* ZrSi2O6 (Cm), on the lattice of ZrTi2O6: r2SCANh calculated minimum direct band gap 4.545 eV
* AlCuYCa (F-43m), on the lattice of CaYCuGa: DFT (PBEsol) frequency of the lowest Γ-point optical mode (negative values denote imaginary frequencies) 82.84 cm-1
* MgBaAsBr (P4/nmm), +2% biaxial strain in the (110) plane: vdW-DF atomic volume 32.4 Å^3/atom
* Al5P3Sb2 (R3m): hybrid DFT (HSE06) calculated minimum direct band gap 1.317 eV
* Ir7Cu (Fm-3m): DFT (r2SCAN) density 20.92 g/cm^3, mean nearest-neighbour distance 2.704 Å, a 7.648 Å, Ir-site bond length averaged over the 12 nearest neighbours 2.704 Å
* TiTaC2 (R3m): DFT (PBEsol) density of states within about 0.2 eV of the Fermi energy 0.456 states/eV per atom, ⟨vF⟩ 3.452 10⁵ m/s
* Mg3CuAl3Si2 (P-62m): rVV10 density of states within about 0.2 eV of the Fermi energy 0.303 states/eV per atom
* CdScCsBr6 (P312), on the lattice of CsScCdCl6: DFT (PBEsol) frequency of the lowest Γ-point optical mode (negative values denote imaginary frequencies) 16.93 cm-1, mean electronic dielectric constant ε∞ 3.644, polarization-averaged long-wavelength refractive index 1.909, optical anisotropy Δn (ne − no) -0.142